DFT results

Within r²SCAN, Sc₃Ni₈Zn (space group R3m) is found to have a states at the Fermi level of 0.64 per eV per atom.

WFeRu2 (space group P4/mmm) was studied in r²SCAN, where its states at the Fermi level equals 0.68 per eV per atom.

Within r²SCAN, La₄Ir₃Ga (space group Pmm2) is found to have a states at the Fermi level of 0.51 per eV per atom.

Within r²SCAN, Sr₂Mg₃Rh₂ (space group C2/m) is found to have a states at the Fermi level of 0.51 per eV per atom.

Within r²SCAN, CuAgAu2 (space group I4/mmm) is found to have a states at the Fermi level of 0.26 per eV per atom.

Within r²SCAN, W₃Ga (space group Pm-3n) is found to have a states at the Fermi level of 0.36 per eV per atom.

Within r²SCAN+rVV10, Sr₃Pa₂PuAs₆ (space group C2/m) is found to have a states at the Fermi level of 0.59 per eV per atom.

Cr₂AsTe₆ (space group P-31m) was studied in r²SCAN+rVV10, where its states at the Fermi level equals 0.38 per eV per atom.

CaYRh₂ (space group P4/mmm) was studied in r²SCAN, where its states at the Fermi level equals 0.35 per eV per atom.

Within r²SCAN, VRhGa (space group P-62m) is found to have a states at the Fermi level of 0.21 per eV per atom.

Within r²SCAN, ordered Ti₂CSe₀.₅S₀.₅ (space group P-6m2) is found to have a states at the Fermi level of 0.25 per eV per atom.

SrCa2Cu6 (space group P6/mmm) was studied in r²SCAN, where its states at the Fermi level equals 0.39 per eV per atom.

NbCoAl5 (space group P4/mmm) was studied in r²SCAN, where its states at the Fermi level equals 0.43 per eV per atom.

Within r²SCAN, LaCu₂Al₄Si (space group Pmm2) is found to have a states at the Fermi level of 0.21 per eV per atom.

Within r²SCAN+rVV10, Cs₂KInCl₅ (space group Cmc2₁) is found to have a states at the Fermi level of 0.073 per eV per atom.

TiNbRhIr (space group I-4m2) was studied in r²SCAN, where its states at the Fermi level equals 0.91 per eV per atom.

Within r²SCAN, YSc₂ZrN₄ (space group R3m) is found to have a states at the Fermi level of 0.15 per eV per atom.

Sr₃Co₄Sn₄ (space group I-43m) was studied in r²SCAN, where its states at the Fermi level equals 0.47 per eV per atom.

Within r²SCAN+rVV10, Y₄Bi₂SbSe (space group P2/m) is found to have a states at the Fermi level of 0.26 per eV per atom.

Within r²SCAN, La₄RuGe₃ (space group Pmm2) is found to have a states at the Fermi level of 0.49 per eV per atom.

La₂Ni₅Ir₅ (space group Pmmm) was studied in r²SCAN, where its states at the Fermi level equals 0.80 per eV per atom.

Within r²SCAN, NiRh₅Se₈ (space group F-43m) is found to have a states at the Fermi level of 0.61 per eV per atom.

WPd6Pt (space group Amm2) was studied in r²SCAN, where its states at the Fermi level equals 0.67 per eV per atom.

LaCu2In2 (space group C2/m) was studied in r²SCAN, where its states at the Fermi level equals 0.52 per eV per atom.

Within r²SCAN, MgCrV₃S₈ (space group R3m) is found to have a states at the Fermi level of 0.45 per eV per atom.

Ga7Sn (space group Fm-3m) was studied in r²SCAN, where its states at the Fermi level equals 0.40 per eV per atom.

Within r²SCAN, Mn3FeTe6 (space group R3) is found to have a states at the Fermi level of 0.38 per eV per atom.

Within r²SCAN, Gd2RhAu (space group Amm2) is found to have a states at the Fermi level of 0.62 per eV per atom.

Within r²SCAN, TaRuPtCu (space group F-43m) is found to have a states at the Fermi level of 0.13 per eV per atom.

MgCoIn₄ (space group Pmma) was studied in r²SCAN, where its states at the Fermi level equals 0.34 per eV per atom.

Y₃CuZn (space group Cmcm) was studied in r²SCAN, where its states at the Fermi level equals 0.72 per eV per atom.

Y₂IrAuGa₄ (space group Amm2) was studied in r²SCAN, where its states at the Fermi level equals 0.35 per eV per atom.